{"formula": "Ga2 Ge1 Te1", "sg": "I4̄2d, tetragonal", "xc": "r²SCAN with spin-orbit coupling", "fraction of the CBM spin texture along a single axis (r2SCAN) [%]": 50, "overall uniaxial spin fraction at the conduction band minimum in r²SCAN [%]": 50, "ΔE_valley (VBM, r2SCAN) [meV]": 0.000}
{"formula": "BiInSe3", "sg": "R3m", "xc": "r²SCAN with spin-orbit coupling", "fraction of the CBM spin texture along a single axis (r2SCAN) [%]": 50, "CB-edge spin splitting Δ_c from r2SCAN [meV]": 144, "proportion of spin along one axis at the top of the valence band (r2SCAN meta-GGA) [%]": 50, "r2SCAN spin splitting at the valence band maximum [meV]": 136, "CBM k-linear spin-splitting strength (r2SCAN+SOC) [eV Å]": 1.63}
{"formula": "BiCl3", "sg": "R32", "xc": "r²SCAN with spin-orbit coupling", "fraction of the CBM spin texture along a single axis (r2SCAN) [%]": 100, "ΔE_valley (VBM, r2SCAN) [meV]": 0.000}
{"formula": "defect chalcopyrite ZnIn₂Te₄", "xc": "r²SCAN with spin-orbit coupling", "fraction of the CBM spin texture along a single axis (r2SCAN) [%]": 50, "CB-edge spin splitting Δ_c from r2SCAN [meV]": 2, "r2SCAN spin splitting at the valence band maximum [meV]": 2, "Δ_SO (r2SCAN+SOC) [eV]": 0.808, "α_R (CBM, r2SCAN) [eV Å]": 0.28}
{"formula": "Pb4 Te5 Zn1", "sg": "P3m1, trigonal", "xc": "r²SCAN with spin-orbit coupling", "fraction of the CBM spin texture along a single axis (r2SCAN) [%]": 50, "CB-edge spin splitting Δ_c from r2SCAN [meV]": 231, "proportion of spin along one axis at the top of the valence band (r2SCAN meta-GGA) [%]": 50, "r2SCAN spin splitting at the valence band maximum [meV]": 278, "CBM k-linear spin-splitting strength (r2SCAN+SOC) [eV Å]": 2.26}
{"formula": "Nb3TeCl7", "sg": "P3m1", "xc": "r²SCAN with spin-orbit coupling", "fraction of the CBM spin texture along a single axis (r2SCAN) [%]": 94, "CB-edge spin splitting Δ_c from r2SCAN [meV]": 1, "proportion of spin along one axis at the top of the valence band (r2SCAN meta-GGA) [%]": 67, "r2SCAN spin splitting at the valence band maximum [meV]": 5, "CBM k-linear spin-splitting strength (r2SCAN+SOC) [eV Å]": 0.06}
{"formula": "cinnabar-type HgSe", "sg": "P3221", "xc": "r²SCAN with spin-orbit coupling", "fraction of the CBM spin texture along a single axis (r2SCAN) [%]": 46, "CB-edge spin splitting Δ_c from r2SCAN [meV]": 0.000, "proportion of spin along one axis at the top of the valence band (r2SCAN meta-GGA) [%]": 45, "r2SCAN spin splitting at the valence band maximum [meV]": 32, "α_R (CBM, r2SCAN) [eV Å]": 0.06}
{"formula": "Bi2 Hf1 Rb4 S1", "sg": "Pm, monoclinic", "xc": "r²SCAN with spin-orbit coupling", "fraction of the CBM spin texture along a single axis (r2SCAN) [%]": 99, "CB-edge spin splitting Δ_c from r2SCAN [meV]": 45, "proportion of spin along one axis at the top of the valence band (r2SCAN meta-GGA) [%]": 100, "r2SCAN spin splitting at the valence band maximum [meV]": 88, "α_R (CBM, r2SCAN) [eV Å]": 0.71}
{"formula": "tetragonal Ag₂HgI₄", "xc": "r²SCAN with spin-orbit coupling", "fraction of the CBM spin texture along a single axis (r2SCAN) [%]": 50, "ΔE_valley (VBM, r2SCAN) [meV]": 0.000}
{"formula": "F1 Pb3 Se3 Tl1", "sg": "P3m1, trigonal", "xc": "r²SCAN with spin-orbit coupling", "fraction of the CBM spin texture along a single axis (r2SCAN) [%]": 50, "ΔE_valley (VBM, r2SCAN) [meV]": 0.000}
{"formula": "Cl1 In1 Pb2 S2", "sg": "P3m1, trigonal", "xc": "r²SCAN with spin-orbit coupling", "fraction of the CBM spin texture along a single axis (r2SCAN) [%]": 76, "CB-edge spin splitting Δ_c from r2SCAN [meV]": 45, "proportion of spin along one axis at the top of the valence band (r2SCAN meta-GGA) [%]": 50, "r2SCAN spin splitting at the valence band maximum [meV]": 0.000, "α_R (CBM, r2SCAN) [eV Å]": 1.06}
{"formula": "Au1 Rb3 Sn4", "sg": "Imm2, orthorhombic", "xc": "r²SCAN with spin-orbit coupling", "fraction of the CBM spin texture along a single axis (r2SCAN) [%]": 60, "CB-edge spin splitting Δ_c from r2SCAN [meV]": 10, "r2SCAN spin splitting at the valence band maximum [meV]": 6, "α_R (CBM, r2SCAN) [eV Å]": 0.24, "ΔE_valley (VBM, r2SCAN) [meV]": 6}
{"formula": "Al1 As1 In2 Te3", "sg": "Pm, monoclinic", "xc": "r²SCAN with spin-orbit coupling", "fraction of the CBM spin texture along a single axis (r2SCAN) [%]": 90, "CB-edge spin splitting Δ_c from r2SCAN [meV]": 26, "proportion of spin along one axis at the top of the valence band (r2SCAN meta-GGA) [%]": 85, "r2SCAN spin splitting at the valence band maximum [meV]": 14, "α_R (CBM, r2SCAN) [eV Å]": 1.20}
{"formula": "F1 Pb3 S3 Tl1", "sg": "R3m, rhombohedral", "xc": "r²SCAN with spin-orbit coupling", "fraction of the CBM spin texture along a single axis (r2SCAN) [%]": 95, "CB-edge spin splitting Δ_c from r2SCAN [meV]": 40, "proportion of spin along one axis at the top of the valence band (r2SCAN meta-GGA) [%]": 50, "r2SCAN spin splitting at the valence band maximum [meV]": 48, "α_R (CBM, r2SCAN) [eV Å]": 0.59}
{"formula": "Bi1 F2 S1 Tl1", "sg": "P3m1, trigonal", "xc": "r²SCAN with spin-orbit coupling", "fraction of the CBM spin texture along a single axis (r2SCAN) [%]": 50, "CB-edge spin splitting Δ_c from r2SCAN [meV]": 89, "r2SCAN spin splitting at the valence band maximum [meV]": 40, "α_R (CBM, r2SCAN) [eV Å]": 0.84, "ΔE_valley (VBM, r2SCAN) [meV]": 0.000}
{"formula": "Bi1 I1 In1 Se2", "sg": "R3m, rhombohedral", "xc": "r²SCAN with spin-orbit coupling", "fraction of the CBM spin texture along a single axis (r2SCAN) [%]": 50, "CB-edge spin splitting Δ_c from r2SCAN [meV]": 313, "proportion of spin along one axis at the top of the valence band (r2SCAN meta-GGA) [%]": 50, "r2SCAN spin splitting at the valence band maximum [meV]": 62, "CBM k-linear spin-splitting strength (r2SCAN+SOC) [eV Å]": 2.67}
{"formula": "CuInSnTe4", "sg": "I-4", "xc": "r²SCAN with spin-orbit coupling", "fraction of the CBM spin texture along a single axis (r2SCAN) [%]": 50, "CB-edge spin splitting Δ_c from r2SCAN [meV]": 9, "r2SCAN spin splitting at the valence band maximum [meV]": 17, "Δ_SO (r2SCAN+SOC) [eV]": 0.610, "α_R (CBM, r2SCAN) [eV Å]": 0.29}
{"formula": "Bi2 In1 P1 Se3", "sg": "R3m, rhombohedral", "xc": "r²SCAN with spin-orbit coupling", "fraction of the CBM spin texture along a single axis (r2SCAN) [%]": 50, "CB-edge spin splitting Δ_c from r2SCAN [meV]": 282, "r2SCAN spin splitting at the valence band maximum [meV]": 133, "α_R (CBM, r2SCAN) [eV Å]": 2.55, "ΔE_valley (VBM, r2SCAN) [meV]": 0.000}
{"formula": "Pb2 Te3 Zn1", "sg": "R3m, rhombohedral", "xc": "r²SCAN with spin-orbit coupling", "fraction of the CBM spin texture along a single axis (r2SCAN) [%]": 93, "CB-edge spin splitting Δ_c from r2SCAN [meV]": 88, "proportion of spin along one axis at the top of the valence band (r2SCAN meta-GGA) [%]": 50, "r2SCAN spin splitting at the valence band maximum [meV]": 264, "CBM k-linear spin-splitting strength (r2SCAN+SOC) [eV Å]": 1.58}
{"formula": "I2 O2 Sb1 Y1", "sg": "Cm, monoclinic", "xc": "r²SCAN with spin-orbit coupling", "fraction of the CBM spin texture along a single axis (r2SCAN) [%]": 58, "CB-edge spin splitting Δ_c from r2SCAN [meV]": 23, "r2SCAN spin splitting at the valence band maximum [meV]": 177, "CBM k-linear spin-splitting strength (r2SCAN+SOC) [eV Å]": 0.48, "ΔE_valley (VBM, r2SCAN) [meV]": 177}
{"formula": "H3 K3 Pb3 Si1 Sn2", "sg": "P31m, trigonal", "xc": "r²SCAN with spin-orbit coupling", "fraction of the CBM spin texture along a single axis (r2SCAN) [%]": 50, "CB-edge spin splitting Δ_c from r2SCAN [meV]": 60, "r2SCAN spin splitting at the valence band maximum [meV]": 0.000, "α_R (CBM, r2SCAN) [eV Å]": 3.81, "valence-band-edge Rashba constant calculated with r²SCAN [eV Å]": 0.10}